1. diamond-cubic Ge in Fd-3m, interstitial Mn, at the measured lattice, charge +1, spin 2, about C3v symmetry, nucleus: Ge with 4 Ge at 2.45 Å, 4.91 Å from the atom with the most spin: PBEsol on HSE06 geometries (remark: the isotropic part lacks core polarization) isotropic hyperfine coupling A_iso of the ⁷³Ge nucleus 4.48 MHz, anisotropic ⁷³Ge hyperfine coupling constant b (A∥ = a + 2b) -0.10 MHz